- AsISe (space group P2₁/c, #14): MS2 energy of formation -0.16 eV/atom
- hcp elemental gadolinium: rVV10 (remark: in its own antiferromagnetic order) net moment 0.00 μB/atom; vs lab value: saturation moment per atom 7.55 μB (magnetization)